Computed values

tetragonal Ru4NiAu in P4/mmm by PBEsol → average DOS within approximately ±0.2 eV of the Fermi level 1.190 states/eV per atom, spin polarization ratio near the Fermi energy -3.78 %, Hill shear modulus 127.3 GPa, Young's modulus (Voigt–Reuss–Hill average) 329.6 GPa, C11 482.9 GPa, C12 131.2 GPa
Ni3Sn-type MoRh3 by HSE06 → average DOS within approximately ±0.2 eV of the Fermi level 0.623 states/eV per atom
tetragonal AgAu in P4/nmm, using the AgIn cell parameters by WC → average DOS within approximately ±0.2 eV of the Fermi level 0.316 states/eV per atom
hcp aluminum in P63/mmc by r2SCAN → average DOS within approximately ±0.2 eV of the Fermi level 0.385 states/eV per atom, mean magnitude of the group velocity on the Fermi surface 15.34 10⁵ m/s
cubic WNi4Cu in F-43m by PBEsol → average DOS within approximately ±0.2 eV of the Fermi level 0.932 states/eV per atom, Hill shear modulus 114.5 GPa, Young's modulus (Voigt–Reuss–Hill average) 298.3 GPa, C11 371.3 GPa, C12 191.8 GPa, C44 134.8 GPa
tetragonal MgScGe2 in P4/mmm by r2SCAN → average DOS within approximately ±0.2 eV of the Fermi level 0.436 states/eV per atom, Drude ħω_p (rms average over x, y and z) 7.034 eV, Drude ħω_p (ab-plane component) 7.628 eV, ωp ∥ c 5.660 eV, mean ρ0 × λ over crystal directions 9.388 10⁻¹⁶ Ω m², in-plane ρ0 × λ (⊥ c) 8.218 10⁻¹⁶ Ω m²
tetragonal ScHfZnCd in P4mm by HSE06 → average DOS within approximately ±0.2 eV of the Fermi level 0.511 states/eV per atom, mean magnitude of the group velocity on the Fermi surface 3.924 10⁵ m/s
trigonal Al4NP2Sb in P3m1 by HSE06 → average DOS within approximately ±0.2 eV of the Fermi level 0.073 states/eV per atom, C11 94.95 GPa, C12 95.71 GPa, C13 57.12 GPa, C33 181.0 GPa, C44 35.16 GPa
tetragonal SrZn2GaSi in I4mm, +1.6% axial strain in the [100] direction by r2SCAN+D4 → average DOS within approximately ±0.2 eV of the Fermi level 0.236 states/eV per atom, E_strain 1.615 meV/atom, axial stress under uniaxial loading (tensile positive) 1.772 GPa
CrB-type vanadium monoboride in Cmcm by PBEsol → average DOS within approximately ±0.2 eV of the Fermi level 0.298 states/eV per atom, mean magnitude of the group velocity on the Fermi surface 4.061 10⁵ m/s, Hill shear modulus 246.0 GPa, Young's modulus (Voigt–Reuss–Hill average) 574.8 GPa, Poisson's ratio (Hill) 0.168, polycrystalline longitudinal sound velocity 10.33 km/s
Au4InSn3 in Pmm2, on the lattice of Au4AgSn3 by HSE06 → average DOS within approximately ±0.2 eV of the Fermi level 0.255 states/eV per atom
InBPSb in R3m by SG4 → average DOS within approximately ±0.2 eV of the Fermi level 0.252 states/eV per atom
TiO3 in P63/mmc by MN15-L → average DOS within approximately ±0.2 eV of the Fermi level 0.123 states/eV per atom
tetragonal HfTi2AlB in P4/mmm, using the HfTi2InB cell parameters by BEEF-vdW → average DOS within approximately ±0.2 eV of the Fermi level 0.632 states/eV per atom
tetragonal MgAgZn in I4mm by PBEsol → average DOS within approximately ±0.2 eV of the Fermi level 0.251 states/eV per atom, mean magnitude of the group velocity on the Fermi surface 11.51 10⁵ m/s, Hill shear modulus 27.29 GPa, Young's modulus (Voigt–Reuss–Hill average) 73.13 GPa, C11 88.57 GPa, C12 80.98 GPa
trigonal GaAl3N3As in P3m1, -1.6% equibiaxial strain in (0001) by r2SCAN → average DOS within approximately ±0.2 eV of the Fermi level 0.145 states/eV per atom, average of the two in-plane principal stresses (tension taken as positive) -4.129 GPa
hexagonal titanium arsenide in P63/mmc by PBEsol → average DOS within approximately ±0.2 eV of the Fermi level 0.422 states/eV per atom
fluorite-type platinum dialuminide, -2.4% axial strain in the [111] direction by HSE06 → average DOS within approximately ±0.2 eV of the Fermi level 0.334 states/eV per atom, mean magnitude of the group velocity on the Fermi surface 11.64 10⁵ m/s, E_strain 5.888 meV/atom, axial stress under uniaxial loading (tensile positive) -4.002 GPa
Ga4PN2Sb in Pm by r2SCAN+SOC → average DOS within approximately ±0.2 eV of the Fermi level 0.122 states/eV per atom
damiaoite (PtIn2), +2.4% equibiaxial strain in (111), other strain components zero by r2SCAN-L → average DOS within approximately ±0.2 eV of the Fermi level 0.410 states/eV per atom, mean magnitude of the group velocity on the Fermi surface 10.63 10⁵ m/s, E_strain 14.83 meV/atom, average of the two in-plane principal stresses (tension taken as positive) 4.359 GPa
orthorhombic HfTiPt2W2 in Imm2, using the HfTiNi2W2 cell parameters by HSE06 → average DOS within approximately ±0.2 eV of the Fermi level 0.540 states/eV per atom
MgTiCu2Ga2 in P-3m1, on the lattice of MgScCu2Ga2 by HSE06 → average DOS within approximately ±0.2 eV of the Fermi level 0.256 states/eV per atom
tetragonal LaMgPtGe2 in I-4m2, using the SrMgPtGe2 cell parameters by r2SCAN+SOC → average DOS within approximately ±0.2 eV of the Fermi level 0.264 states/eV per atom
monoclinic Sc4PAsBi2 in P2/m by r2SCAN+SOC → average DOS within approximately ±0.2 eV of the Fermi level 0.248 states/eV per atom
Ti2SiGe in Pmmm by BEEF-vdW → average DOS within approximately ±0.2 eV of the Fermi level 0.605 states/eV per atom, mean magnitude of the group velocity on the Fermi surface 3.588 10⁵ m/s, Drude ħω_p (rms average over x, y and z) 4.681 eV, mean ρ0 × λ over crystal directions 11.49 10⁻¹⁶ Ω m²
Sc2NS in R3m by r2SCAN+SOC → average DOS within approximately ±0.2 eV of the Fermi level 0.452 states/eV per atom, mean magnitude of the group velocity on the Fermi surface 3.448 10⁵ m/s
HgSnSe in Cmme, at 6 GPa by r2SCAN → average DOS within approximately ±0.2 eV of the Fermi level 0.129 states/eV per atom
orthorhombic ordered Hf0.5Zr0.5Al in Amm2 by r2SCAN → average DOS within approximately ±0.2 eV of the Fermi level 0.569 states/eV per atom, mean magnitude of the group velocity on the Fermi surface 4.863 10⁵ m/s, Drude ħω_p (rms average over x, y and z) 4.675 eV, mean ρ0 × λ over crystal directions 12.60 10⁻¹⁶ Ω m²
tetragonal ZrTiAg in I4mm, +1% axial strain in the [100] direction by PBEsol → average DOS within approximately ±0.2 eV of the Fermi level 0.693 states/eV per atom, mean magnitude of the group velocity on the Fermi surface 3.274 10⁵ m/s, E_strain 0.467 meV/atom, axial stress under uniaxial loading (tensile positive) 0.984 GPa
trigonal ZrPtSe3Te in P3m1 by LDA → average DOS within approximately ±0.2 eV of the Fermi level 0.203 states/eV per atom
cubic Y3SiC in Pm-3m, using the Sc3SiC cell parameters by WC → average DOS within approximately ±0.2 eV of the Fermi level 0.310 states/eV per atom
hexagonal HfAlSi in P-62m by HSE06 → average DOS within approximately ±0.2 eV of the Fermi level 0.483 states/eV per atom